First-principles data

At the the study of a defect (r²SCAN, against HSE06's band edges) level, a H interstitial defect in InI [Pnma, #62] shows a defect formation energy at mid-gap under the most favorable growth conditions of 1.49 eV.

According to DFT (PBEsol), a neutral vacancy on the Ni sublattice in Ti6Ni17Ge4Si3 [I4mm, #107] (Ni-rich limit) has an energy of formation of 0.25 eV.

According to DFT (r2SCAN), Mg4Ag11Be [Cmcm, #63] has a cell volume per atom of 17.0 Å3/atom.

At the r²SCAN+U+rVV10 level, K3Co5O10 [C2221, #20] shows a largest atomic magnetic moment of 1.05 μB, a net magnetization of 0.00 T and a FM stabilisation energy against the most favourable competing order of -11 meV per magnetic atom.